At the r2SCAN level, NiRhGa2 (P4/mmm) shows an imaginary part of the interband dielectric function at 3 eV of 10 and an imaginary part of the interband dielectric function at 5 eV of 8.1.
At the r2SCAN level, Al9 Mg1 Pd3 (C2/m) shows an imaginary part of the interband dielectric function at 0.5 eV of 102, an imaginary part of the interband dielectric function at 0.75 eV of 81, an imaginary part of the interband dielectric function at 1 eV of 62, an imaginary part of the interband dielectric function at 1.25 eV of 52, an imaginary part of the interband dielectric function at 1.5 eV of 41 and an imaginary part of the interband dielectric function at 2 eV of 33.
At the r2SCAN level, Al8 Ca1 La3 (R3m) shows an imaginary part of the interband dielectric function at 0.5 eV of 72, an imaginary part of the interband dielectric function at 0.75 eV of 66, an imaginary part of the interband dielectric function at 1 eV of 47, an imaginary part of the interband dielectric function at 1.25 eV of 37, an imaginary part of the interband dielectric function at 1.5 eV of 36 and an imaginary part of the interband dielectric function at 2 eV of 26.
At the r2SCAN level, Cu3 Ir2 Zn4 (C2/m) shows an imaginary part of the interband dielectric function at 3 eV of 9.8 and an imaginary part of the interband dielectric function at 5 eV of 7.9.
According to r2SCAN, Mg8Rh4B (Fd-3m) has an imaginary part of the interband dielectric function at 3 eV of 8.7 and an imaginary part of the interband dielectric function at 5 eV of 4.1.
According to r2SCAN, Al2 Ba2 Ge2 P1 (C2/m) has an imaginary part of the interband dielectric function at 0.5 eV of 19, an imaginary part of the interband dielectric function at 0.75 eV of 8.5, an imaginary part of the interband dielectric function at 1 eV of 10, an imaginary part of the interband dielectric function at 1.25 eV of 6.2, an imaginary part of the interband dielectric function at 1.5 eV of 7.9 and an imaginary part of the interband dielectric function at 2 eV of 9.9.
According to r2SCAN, Au2 Rh1 Zn6 (C2/m) has an imaginary part of the interband dielectric function at 3 eV of 14 and an imaginary part of the interband dielectric function at 5 eV of 6.5.
At the r2SCAN level, perovskite-type SmRh3B shows an imaginary part of the interband dielectric function at 0.5 eV of 17, an imaginary part of the interband dielectric function at 0.75 eV of 14, an imaginary part of the interband dielectric function at 1 eV of 10, an imaginary part of the interband dielectric function at 1.25 eV of 15, an imaginary part of the interband dielectric function at 1.5 eV of 18 and an imaginary part of the interband dielectric function at 2 eV of 27.
According to r2SCAN, Pd2Se (C2/c) has an imaginary part of the interband dielectric function at 3 eV of 10 and an imaginary part of the interband dielectric function at 5 eV of 5.2.
At the r2SCAN level, ordered Zn2In0.5Ga0.5 (F-43m) shows an imaginary part of the interband dielectric function at 0.5 eV of 143, an imaginary part of the interband dielectric function at 0.75 eV of 163, an imaginary part of the interband dielectric function at 1 eV of 94, an imaginary part of the interband dielectric function at 1.25 eV of 43, an imaginary part of the interband dielectric function at 1.5 eV of 25 and an imaginary part of the interband dielectric function at 2 eV of 13.
At the r2SCAN level, Cu3 Sr3 Zn8 (Immm) shows an imaginary part of the interband dielectric function at 0.5 eV of 78, an imaginary part of the interband dielectric function at 0.75 eV of 33, an imaginary part of the interband dielectric function at 1 eV of 22, an imaginary part of the interband dielectric function at 1.25 eV of 22, an imaginary part of the interband dielectric function at 1.5 eV of 17 and an imaginary part of the interband dielectric function at 2 eV of 16.
According to r2SCAN, AlSb2O6 (P321) has an imaginary part of the interband dielectric function at 3 eV of 0.89 and an imaginary part of the interband dielectric function at 5 eV of 2.7.
According to r2SCAN, ScPd4CuGa2 (P4/mmm) has an imaginary part of the interband dielectric function at 3 eV of 13 and an imaginary part of the interband dielectric function at 5 eV of 6.7.
At the r2SCAN level, Ca1 Ge1 Ru1 (P4/nmm) shows an imaginary part of the interband dielectric function at 3 eV of 11 and an imaginary part of the interband dielectric function at 5 eV of 8.9.
At the r2SCAN level, Pd1 Si1 Sn2 Sr1 (I4mm) shows an imaginary part of the interband dielectric function at 0.5 eV of 68, an imaginary part of the interband dielectric function at 0.75 eV of 47, an imaginary part of the interband dielectric function at 1 eV of 37, an imaginary part of the interband dielectric function at 1.25 eV of 16, an imaginary part of the interband dielectric function at 1.5 eV of 12 and an imaginary part of the interband dielectric function at 2 eV of 20.
At the r2SCAN level, Fe17 Th2 (R-3m) shows an imaginary part of the interband dielectric function at 3 eV of 18 and an imaginary part of the interband dielectric function at 5 eV of 7.3.